DFT results

Within r2SCAN meta-GGA, PtTaZrGe₂ [Cm] (remark: doubtful: the cell and its end members may not have kept one structure) is found to have a mixing enthalpy with respect to C2/m Zr₂PtGe₂ and C2/m Ta₂PtGe₂ of 26.52 meV/atom.

Pt₂TaZr₃Ge₄ [Cm] was studied in r2SCAN meta-GGA (remark: doubtful: the cell and its end members may not have kept one structure), where its mixing enthalpy with respect to C2/m Zr₂PtGe₂ and C2/m Ta₂PtGe₂ equals 21.02 meV/atom.